the reaction SiH4* → SiH3* + H* on Si-terminated tetragonal WSi2(112) precovered with 18.5 W per nm², 1.24 nm² cell by harmonic transition-state theory on optB88-vdW//rev-vdW-DF2 (remark: the same calculation in rev-vdW-DF2 missed its lab check on clean surfaces' barriers; the surface itself rearranges; the layer rearranges into a higher form than its reference, and a lower one may exist; the layer is metastable; only an estimate, as no saddle converged) → log10 of the reaction probability per collision from the gas (300 °C) 0.0